- orthorhombic Nb2Mo3Si10 [Fmmm, no. 69], (0 0 1) facet, 11.4 Å slab: HSE06 electron work function 3.75 eV
- tetragonal RhPtNiAl3 [P4mm, no. 99], (1 1 0) facet, 6.2 Å slab: PBEsol electron work function 4.89 eV
- LaGa3 [C2/m], (100) surface, 10.9 Å film: LDA electron work function 3.95 eV
- tetragonal TaMo2B2 [P4/mbm, no. 127], (1 0 0) facet, 6.1 Å slab: r²SCAN electron work function 4.41 eV
- LaCo2As2 [I4/mmm], (101) surface, 7.5 Å film: WC electron work function 4.25 eV
- rhombohedral BaMg2Ag2Ga2 [R-3m, no. 166], (10-11) facet, 11.6 Å slab: HSE06 electron work function 3.35 eV
- CrRh8 [I4/mmm], (100) surface, 8.0 Å film: r²SCAN+rVV10 electron work function 4.46 eV
- tetragonal YAg8 [I4/mmm, no. 139], (1 0 1) facet, 7.6 Å slab: optB86b-vdW electron work function 4.21 eV
- cubic Fr2TaCl6 [Fm-3m, no. 225], (1 1 1) facet, 12.0 Å slab: r²SCAN+SOC electron work function 3.20 eV
- tetragonal SrPd2InSi [P4/nmm, no. 129], (1 0 0) facet, 8.7 Å slab: HISS electron work function 3.61 eV
- monoclinic YPd2Au8 [C2/m, no. 12], (1 0 0) facet, 21.6 Å slab: HSE06 electron work function 4.76 eV
- SrIrSi [P213], (001) surface, 12.9 Å film: SOGGA electron work function 2.88 eV
- Pt3AgCu8, (001)-oriented slab, film thickness ~13 Å, {111}-oriented with respect to the parent cubic axes, Co in place of the outermost Cu: HISS (remark: doubtful: the cells may differ in a second way, such as a distortion that only some of them made, so their differences needn't come from the stated change) electron work function 4.80 eV
- orthorhombic V4NiGa [Cmmm, no. 65], (1 0 0) facet, 5.9 Å slab: LDA electron work function 4.80 eV
- YPt2GaGe [P4/nmm], (100) surface, 8.3 Å film: r²SCAN electron work function 4.25 eV
- monoclinic LaZnAl [C2/m, no. 12], (1 1 0) facet, 3.9 Å slab: r²SCAN electron work function 3.24 eV